We ran HSE06 on the aluminum-tantalum pair (Al_{Zr}–Ta_{Zr}) in monoclinic ZrO2 (P21/c, #14) (charge +1, spin 1/2, about C1 symmetry, nucleus: O with 3 Zr at 2.04 to 2.19 Å, 2.78 Å from the atom with the most spin) (remark: a lower, rearranged state exists) and found that its isotropic ¹⁷O hyperfine coupling a is -8.05 MHz, its axial ¹⁷O hyperfine coupling b (A∥ = a + 2b) is -6.77 MHz, its quadrupole coupling eQVzz/h of ¹⁷O is 1.16 MHz, its field-gradient asymmetry η is 0.82, its net spin on the atom (in its Voronoi cell) is 0.037 electrons and its net s spin on the atom (in its PAW sphere) is 0.001 electrons.
When interstitial Mn in diamond-cubic Ge (Fd-3m) (at the measured lattice, charge +1, spin 2, about C3v symmetry, nucleus: Ge with 4 Ge at 2.43 to 2.51 Å and 1 Mn at 2.59 Å, 2.59 Å from the atom with the most spin, mean of 3 alike) is calculated with DD-PBE0 on HSE06 geometries (remark: the isotropic part lacks core polarization), the isotropic ⁷³Ge hyperfine coupling a is 1.17 MHz and the axial ⁷³Ge hyperfine coupling b (A∥ = a + 2b) is 0.53 MHz.